Computed values

* initially clean β-Si3N4(10-10) surface after adsorption of 0.8 HF molecules per nm², 1.32 nm² slab cell: r²SCAN+rVV10 (remark: a rebuilt layer, which a real surface needn't reach; from a provisional projection) mean H-N ICOHP for added H bonded to 1 N -8.62 eV, mean BO(H–N) by ICOBI, added H bonded to 1 N 0.81